Calculations on V_Si + 4 H near the HfO2/Si(001) interface (3.1 Å below the upper HfO2/Si(001) interface (interface 1), in the Si) with DFT-HSE06 (remark: one site in one model; not checked against measurements) yield a binding energy (positive if bound) relative to 4 free H atoms (Fermi level at the CBM of Si) of 11.42 eV.
Calculations on a Ge vacancy with added 4 H near the interface of pseudomorphic Si0.5Ge0.5 on Si(001) (3.5 Å into the Si0.5Ge0.5 from interface 1) with HISS (remark: one site in one model; a nearby site is lower; a lower state of another sort isn't counted; not checked against measurements) yield a binding energy (positive if bound) relative to 4 free H atoms (charge 0 before and after) of 11.73 eV and a binding energy (positive if bound) relative to 4 free H atoms (Fermi level at the VBM of Si0.5Ge0.5) of 11.73 eV.